DFT results

GGA-PBEsol predicts that ordered Sr0.5Ca0.5SO4 (space group No. 148) (+0.8% [0001] uniaxial strain) has an orientationally averaged effective hole mass (harmonic average) of 2.660 m₀, an E_strain of 0.034 meV per atom and a uniaxial stress σ (positive in tension) of 0.367 GPa.